At the LDA level, tetragonal Zn<sub>2</sub>GeS<sub>4</sub> [I-42m, No. 121] shows a V/N of 20 A^3/atom.
At the PET-OMat-S+D3(BJ) (machine-learned potential) level, rhombohedral Li<sub>2</sub>TaNbO<sub>6</sub> [R3, No. 146] (periodic 2/2 multilayer) shows a V/N of 11 A^3/atom.
At the PET-OMat-S (machine-learned potential) level, a freestanding sheet of TiSe<sub>2</sub> (remark: doubtful: it includes the strain energy of another functional's geometry) shows a formation energy per atom of -1.1 eV/atom.
At the LDA level, a freestanding sheet of Ti<sub>2</sub>Te<sub>2</sub>P (bilayer, 180° twist, Te on top of Te) shows an electron work function of 5.2 eV.
According to LDA, rhombohedral Hf<sub>3</sub>CN [R-3, No. 148] has a DOS near E<sub>F</sub> (about ±0.4 eV) of 0.541 states/eV per atom.
At the LDA level, monoclinic AgCuIn<sub>2</sub>Se<sub>2</sub>S<sub>2</sub> [C2, No. 5] (periodic 1/1 multilayer) shows a formation energy per atom of -0.5 eV/atom.
At the PBE+D3(BJ) level, a freestanding sheet of NbNI (two monolayers stacked with a 180° twist, iodine above nitrogen) shows a lattice constant a of 3.350 angstrom, a mean nearest-neighbor separation of 2.351 angstrom, a separation of the outermost nuclei along the surface normal of 19.98 angstrom and a spacing d between monolayer centers in the bilayer of 11.75 angstrom.
At the PET-MAD-S 1.6 (machine-learned potential) level, ordered ZnTe0.25S0.25Se0.5 [P3m1] (superlattice period 1 + 1) shows a bulk modulus of 59 GPa.
According to LDA, trigonal MgSn<sub>2</sub>Br<sub>6</sub> [P-31m, No. 162] has a hole effective mass (harmonic mean over directions) of 0.453 m_e.
At the r²SCAN level, tetragonal PbSnTeSe [P4/mmm, No. 123] shows a formation energy per atom of -0.4 eV/atom.
According to revPBE, tetragonal TaTiCo<sub>4</sub>Al<sub>2</sub> [P4/mmm, No. 123] (periodic 1/1 multilayer) (remark: doubtful) has a maximum local spin moment of 0.316 μB.
According to r²SCAN, CsKAl2F8 [P-4m2] (1 + 1 superlattice) has a mass density of 2.982 g/cm^3, a mean nearest-neighbor separation of 1.886 angstrom, a lattice constant a of 7.360 angstrom, a c-axis length of 3.885 angstrom, an average bond length from K to its 8 closest atoms of 2.951 angstrom and an average bond length from Cs to its 8 closest atoms of 2.992 angstrom.
According to PBE+D3(BJ), a freestanding sheet of TaS<sub>2</sub> (2L, θ = 180°, S-over-hollow registry) has a DOS near E<sub>F</sub> (about ±0.2 eV) of 0.738 states/eV per atom and a binding energy per unit area between the two layers of 0.548 J/m^2.
According to PBE+D3(BJ), orthorhombic InGaNAs [Pmm2, No. 25] has a DOS near E<sub>F</sub> (about ±0.4 eV) of 0.214 states/eV per atom.
According to rev-vdW-DF2, a freestanding sheet of C (bilayer, parallel stacking, C over C) has an electron work function of 4.4 eV.
At the rVV10 level, a freestanding sheet of GeBi<sub>2</sub>SeTe<sub>3</sub> (parallel bilayer, Se-on-Te stacking) shows a calculated E<sub>gap</sub> of 0.0 eV.